| Formula | System | Theory | Remark | Infrared intensity per cell for polarization perpendicular to the surface [km/mol] |
|---|---|---|---|---|
| clean (0001) surface of ruthenium | band of the wag of H bonded to Ru and Si (2 modes per cell) at the reacting site after the step SiH3(NiPr2) → SiH3* + NiPr2*, 1.0 nm² surface cell | PBEsol | not checked against measurements; the product may have lower forms | 0.0 |